Computed values

Te_I in vacancy-ordered double perovskite PtCs2I6 (16.7% Te substitution) was studied in r2SCAN, where its calculated gap between filled and empty levels equals 0.000 eV.
Within HSE06@PBE, Au_Cd in rhombohedral cesium cadmium fluoride (CsCdF3) (No. 166) (doped with 25% gold, biaxially strained by +3% in the ordered crystal's own (111) plane) is found to have a calculated gap between filled and empty levels of 2.379 eV, a net spin moment of the cell of 1 μB and a largest spin moment on one atom of 0.601 μB.
Ba_i[0] in monoclinic barium titanium sulfide (BaTiS3) (No. 6) (30-atom supercell) was studied in PBE, where its calculated gap between filled and empty levels equals 0.000 eV.
Within LDA, monoclinic BiSb3SeTe5 (No. 8) is found to have a calculated gap between filled and empty levels of 0.090 eV.